DFT results

According to rev-vdW-DF2, AlH(CH2CHCH2) adsorbed on Al-terminated Ni2Al3(10-11) has a shortest Al-Al bond length at the adsorbate/surface interface of 2.65 Å, a shortest adsorbate-to-substrate C–Al bond distance of 2.04 Å, a shortest adsorbate-to-substrate H–Al bond distance of 1.74 Å, an Al–C bond length in the adsorbate of 1.97 Å, a maximum C–C bond distance in the adsorbate of 1.55 Å and an Al–H bond length in the adsorbate of 1.84 Å.
According to rev-vdW-DF2, Al(CH3CH(CH2)CH3)F2 on Al-terminated D0_23 ZrAl3(110) has a shortest Al-Al bond length at the adsorbate/surface interface of 2.83 Å, a shortest adsorbate-to-substrate Al–Zr bond distance of 2.96 Å, a shortest adsorbate-to-substrate F–Al bond distance of 1.87 Å, an Al–C bond length in the adsorbate of 1.98 Å, an intramolecular C–C bond length of the adsorbed species of 1.53 Å and a maximum Al–F bond distance in the adsorbate of 1.86 Å.